DD-PBE0 on HSE06 geometries predicts that a scandium atom occupying a hafnium lattice site next to a fluorine atom occupying an oxygen lattice site in monoclinic HfO$_{2}$ in P2$_{1}$/c (charge +1, spin 1/2, on the O site with 3 Hf at a mean 2.08 Å, about C1 symmetry, nucleus: O with 3 Hf at 2.04 to 2.19 Å, 2.69 Å from the atom with the most spin) has an isotropic hyperfine interaction with the oxygen-17 nucleus of -11.3 MHz, an electron–nuclear dipolar coupling constant T for ¹⁷O (A∥ = A$_{iso}$ + 2T) of -11.8 MHz, a ¹⁷O C$_{Q}$ of -1.66 MHz and a N↑ − N↓ in the atom's Voronoi cell of 0.068 electrons.